DFT results

sphalerite-type GaN with Lu occupying 50% of the cation sublattice (0 GPa, Ga24Lu24N48 quasirandom supercell, single configuration) was studied in r2SCAN+rVV10 (remark: not checked against measurements), where its energy relative to the wurtzite phase equals 108.6 meV per formula unit.
In-doped layered hexagonal Ga0.75Sc0.25N (2.08% of cation sites, layers held flat) (0 GPa, Ga35Sc12InN48 quasirandom supercell, single configuration) was studied in LDA (remark: not checked against measurements), where its energy relative to the wurtzite phase equals 252.2 meV per formula unit.
Within r2SCAN+rVV10, rocksalt AlN co-doped with 4.17% Be on the cation sublattice and 4.17% O on the anion sublattice (0 GPa, Al46Be2N46O2 quasirandom supercell, single configuration) (remark: this method missed its lab check) is found to have an energy relative to the wurtzite phase of 309.1 meV per formula unit.
Within r²SCAN, Al0.75Sc0.25N with dual cation substitution by Ca (2.08%) and Hf (2.08%) in the layered-hexagonal (h-BN-type) phase, layers held planar (0 GPa, Al34Sc12HfCaN48 quasirandom supercell, single configuration) (remark: not checked against measurements) is found to have an energy relative to the wurtzite phase of 122.5 meV per formula unit.
zinc blende AlN with Zn on 12.5% of the cation sites and Ti on 12.5% of the cation sites (stress-free, one quasi-random Al36Zn6Ti6N48 cell) was studied in LDA (remark: not checked against measurements), where its energy relative to the wurtzite phase equals 8.8 meV per formula unit.
sphalerite-type AlN with B occupying 8.33% of the cation sublattice (0 GPa, Al44B4N48 quasirandom supercell, single configuration) was studied in PBEsol (remark: not checked against measurements), where its energy relative to the wurtzite phase equals 42.4 meV per formula unit.
the layered hexagonal polymorph of AlN (kept unbuckled) with indium on 16.7% of all metal sites and every other basal plane left dopant-free (Al40In8N48 supercell, cell shape and volume relaxed to zero stress) was studied in r²SCAN (remark: not checked against measurements), where its energy relative to the wurtzite phase equals 343.5 meV per formula unit.
zinc blende ZnO with Sc on 4.17% of the cation sites and compensating vacancies on 2.08% of the cation sites (stress-free, one quasi-random Zn45Sc2O48 cell) was studied in LDA (remark: not checked against measurements), where its energy relative to the wurtzite phase equals 15.8 meV per formula unit.
rock salt-type GaN:Zn,Ta (4.17% Zn, 2.08% Ta, relative to all cations) (0 GPa, Ga45Zn2TaN48 quasirandom supercell, single configuration) was studied in r2SCAN+rVV10 (remark: this method missed its lab check), where its energy relative to the wurtzite phase equals 830.4 meV per formula unit.
sphalerite-type AlN with Ga occupying 66.7% of the cation sublattice (0 GPa, Ga32Al16N48 quasirandom supercell, single configuration) was studied in r²SCAN (remark: not checked against measurements), where its energy relative to the wurtzite phase equals 20.3 meV per formula unit.
Within r²SCAN, AlN in the flat-layer P6_3/mmc-type hexagonal structure (planarity imposed), cation sites 18.8% occupied by Ge and 6.25% vacant for charge neutrality (0 GPa, Al36Ge9N48 quasirandom supercell, single configuration) (remark: not checked against measurements) is found to have an energy relative to the wurtzite phase of 234.7 meV per formula unit.
AlN with dual cation substitution by Mg (8.33%) and Ti (8.33%) in the layered-hexagonal (h-BN-type) phase, layers held planar (0 GPa, Al40Mg4Ti4N48 quasirandom supercell, single configuration) was studied in r²SCAN (remark: not checked against measurements), where its energy relative to the wurtzite phase equals 142.3 meV per formula unit.